Computed values

HfZrTi2N4 (space group R3m, rhombohedral) (P = 6 GPa) was studied in r2SCAN, where its lattice parameter along the a axis equals 3.096 angstrom, its c lattice constant equals 30.27 angstrom, its volumetric mass density equals 8.358 g/cm^3, its average nearest-neighbor distance ⟨d_NN⟩ equals 2.169 angstrom, its shortest Ti–neighbor distance in the first coordination shell equals 2.132 angstrom and its first-shell Ti bond distance (max.) equals 2.171 angstrom.
ScHf5N6 (space group C2/m) (at 4 GPa) was studied in r2SCAN, where its lattice parameter along the a axis equals 5.497 angstrom, its b equals 9.514 angstrom, its c lattice constant equals 5.496 angstrom, its volumetric mass density equals 12.52 g/cm^3, its average nearest-neighbor distance ⟨d_NN⟩ equals 2.238 angstrom and its ⟨d_NN⟩ (Hf site, 6-fold coordination) equals 2.242 angstrom.
Within r2SCAN, BaCu2InSe3S (space group Cm, monoclinic) (-4.5% [010] uniaxial strain) is found to have a lattice parameter along the a axis of 8.753 angstrom, a b of 9.191 angstrom, a c lattice constant of 6.562 angstrom, a volumetric mass density of 5.485 g/cm^3, an average nearest-neighbor distance ⟨d_NN⟩ of 2.516 angstrom and a shortest Ba–neighbor distance in the first coordination shell of 3.143 angstrom.
Within r2SCAN, Co2Ni3Si10 (space group Immm, orthorhombic) (-1.2% equibiaxial strain in (001)) is found to have a lattice parameter along the a axis of 3.730 angstrom, a b of 5.268 angstrom, a c lattice constant of 19.05 angstrom, a volumetric mass density of 5.101 g/cm^3, an average nearest-neighbor distance ⟨d_NN⟩ of 2.278 angstrom and a shortest Si–neighbor distance in the first coordination shell of 2.261 angstrom.